Calculated properties

When a recoiling B atom in BN (hexagonal BN structure, bonded to 3 N, 192-atom cell at 0 K, at r2SCAN+rVV10's lattice, kicked along [0.82 0.18 -1 0.92], 69° from pointing at a bonded neighbour, on a line that passes 0.7 Å from the B atom 4.3 Å ahead) is calculated with r²SCAN molecular dynamics (remark: not checked against measurements; from the kinematics of one head-on collision with a free atom), the threshold Xe ion energy for any lasting displacement damage is 122 eV and the threshold electron energy for any lasting knock-on damage is 147 keV.